Calculated properties

| compound | symmetry | system | functional | remark | principal ¹⁴N hyperfine value (smallest in size) [MHz] | principal ¹⁴N hyperfine value (middle in size) [MHz] | principal ¹⁴N hyperfine value (largest in size) [MHz] | core-polarization part of the isotropic ¹⁴N hyperfine coupling [MHz] |
|---|---|---|---|---|---|---|---|---|
| GaN | - | missing Ga atom complexed with a missing N atom, charge +1, spin 1/2, about C1 symmetry, nucleus: N with 3 Ga at 1.85 to 1.87 Å, 3.45 Å from the atom with the most spin, mean of 2 alike | HSE06 | - | 2.52 | 2.55 | 7.39 | -1.53 |
| AlN | - | native Al interstitial, charge 0, spin 1/2, about Cs symmetry, nucleus: N with 4 Al at 1.87 to 1.89 Å, 1.89 Å from the atom with the most spin | HSE06 | - | 23.1 | 23.4 | 29.0 | -1.40 |
| β-Si3N4 | - | C dopant on a N site complexed with the H interstitial, charge -1, spin 1/2, on the N site with 3 Si at a mean 1.74 Å, about Cs symmetry, nucleus: N with 3 Si at 1.70 to 1.73 Å, 1.73 Å from the atom with the most spin | HSE06 | this charge is never the stable one | 54.7 | 55.1 | 61.6 | -0.88 |
| BN | F-43m | interstitial H, charge 0, spin 1/2, about C3v symmetry, nucleus: N with 4 B at 1.51 to 1.57 Å, 1.51 Å from the atom with the most spin, mean of 3 alike | HSE06 | - | -1.91 | -5.86 | -6.74 | -0.06 |
| Si2N2O | No. 36 | Cu dopant on a Si site, charge +1, spin 2, about C1 symmetry, nucleus: N with 2 Si at 1.74 to 1.75 Å and 1 Cu at 1.88 Å, 1.88 Å from the atom with the most spin | HSE06 | - | 2.51 | 6.89 | 26.3 | -8.98 |
| α-quartz SiO2 | P3221 | interstitial N, charge -2, spin 1/2, about C1 symmetry, nucleus: N with 2 Si at 1.73 to 1.76 Å, part of the defect and with the most spin | HSE06 | this charge is never the stable one | -16.1 | -17.2 | 87.5 | -35.0 |